r2SCAN+rVV10 predicts that the short-circuited Ru(0001)/Pca2_1-Hf0.5Zr0.5O2(111)/Ru(0001) heterostructure (6 cation planes thick, ordered alloy, hcp Ru strained to fit the film, abrupt single-domain model, polarization counted from cubic fluorite, with 1 O added for each outermost cation at its top interface, polarized away from the top interface, at the interface that the polarization points toward) (remark: not checked against measurements) has a Hf(film)–Ru(electrode) contacts per unit interface area of 13.3 per nm², a minimum distance between Hf in the film and Ru in the electrode of 3.03 Å and an average contact length d_avg from hafnium in the film to ruthenium in the electrode of 3.33 Å.